r2SCAN+rVV10 run on B7N4P3 (space group I-4m2, no. 119) finished: heat of formation = -0.58 eV atom⁻¹
SCAN run on CaPbC4N4S4 (space group C2, no. 5) (remark: doubtful: it includes the strain energy of another functional's geometry) finished: heat of formation = -0.28 eV atom⁻¹
GGA-PBEsol run on ZrAuSn2 (space group P4/mmm, no. 123), at the lattice parameters of ZrAuGe2 finished: density of states within about 0.2 eV of the Fermi energy = 0.473 states/eV per atom
HSE run on WRu2Ge (space group P4/mmm, no. 123) finished: θD from elastic constants = 417.4 K